Simulation summary

Crystal & Method & Remark & Result \\
\hline
isolated Cu atom adsorbed on Ru(0001) covered by two pseudomorphic Pt overlayers & r²SCAN+rVV10 & the added element's arrangement is assumed & minimum adatom–Pt distance in the ground-state adsorption geometry 2.48 Å; z$_{ad}$ − z$_{top}$(clean) at the lowest-energy site 1.91 Å; atoms-in-molecules (AIM) charge at the lowest-energy site 0.41 e; adatom local spin magnetic moment, magnitude, by Hirshfeld analysis at the energetically most favourable site 0.00 μ_B; energy in the hcp hollow less that in the fcc hollow 0.048 eV \\
isolated N adatom on Pt(111) & r²SCAN+rVV10 & the program warned about an electronic state & shortest distance to an Pt atom at the transition state of the lowest-barrier hop 1.86 Å; height above the topmost atom of the clean surface at the saddle point of the lowest-barrier hop 1.26 Å; q$_{Bader}$(TS), lowest-barrier hop -0.56 e; abs(μ$_{spin}$) on the adatom (Hirshfeld, easiest-hop saddle) 0.00 μ_B \\
single adsorbed platinum atom on a pseudomorphic platinum double layer supported on Ir(111) & r²SCAN+rVV10 & the added element's arrangement is assumed & minimum adatom–Pt distance in the ground-state adsorption geometry 2.56 Å; z$_{ad}$ − z$_{top}$(clean) at the lowest-energy site 1.97 Å; atoms-in-molecules (AIM) charge at the lowest-energy site -0.01 e; adatom local spin magnetic moment, magnitude, by Hirshfeld analysis at the energetically most favourable site 0.00 μ_B; energy in the hcp hollow less that in the fcc hollow 0.153 eV \\